Simulation summary

PBEsol predicts that IrAl2 (Immm) has an enthalpy of formation of -0.74 eV per atom.

PBEsol predicts that LiScSSe (P3m1) has an enthalpy of formation of -1.68 eV per atom.

r2SCAN+rVV10 predicts that Al2In3NAs4 (Cm) has a N(E) within ~0.4 eV of E_F of 0.032 states/eV per atom and a ΔE_mix vs. Imm2 In5NAs4 and Imm2 Al5NAs4 of -9.583 meV/atom.

MACE-MPA-0 (machine-learned potential) gives BaAu3Ag2 (P6/mmm) a mean atomic volume of 23.0 Å³/atom.

WC predicts that InAl5 (Pmmm) (remark: doubtful) has a N(E) within ~0.2 eV of E_F of 0.387 states/eV per atom.

HSE06 gives Nb2WB6 (R-3m) (cell parameters taken from Mo2WB6) a calculated energy band gap of 0.00 eV.

PBEsol+SOC predicts that TiNbAlC (P-6m2) has a calculated energy band gap of 0.00 eV.

MACE-MPA-0 (machine-learned potential) predicts that TaRuCo (P63/mmc) (remark: without LO-TO splitting) has an ω_max(Γ) of 231 cm^-1.